Calculated properties

DFT-r2SCAN gives the (101) surface of Li3Ni4Cu (Pmna) an E$_{surf}$ of 1.3 J/m2. In the lab, CaO (Fm-3m) shows a mean surface energy of 1.37 J/m² (296 K, surface enthalpy from heat of dissolution of powder, heat of solution calorimetry). r²SCAN+rVV10 gives a (0001)-oriented surface of hexagonal burnt lime (CaO) (P6$_{3}$/mmc) an E$_{surf}$ of 0.8 J/m2. DFT-r2SCAN predicts that the (100) surface of Mn5O8 (C2/m) has an E$_{surf}$ of 0.8 J/m2. DFT-r2SCAN gives the hexagonal C3 Ge1 Ti4 (0001) surface (P6$_{3}$/mmc) an E$_{surf}$ of 2.6 J/m2. r²SCAN+D4 gives the trigonal Br2 La2 Rh1 (0001) surface (P$\bar{3}$m1) an E$_{surf}$ of 0.1 J/m2. r²SCAN+rVV10 gives the (11-1) surface of PdTeBr2 (P-1) an E$_{surf}$ of 0.3 J/m2. DFT-r2SCAN gives the monoclinic Li1 O6 Ti3 (201) surface (Cm) an E$_{surf}$ of 0.8 J/m2. DFT-r2SCAN predicts that the triclinic Fe4 Ni3 (012) surface (P$\bar{1}$) has an E$_{surf}$ of 2.5 J/m2.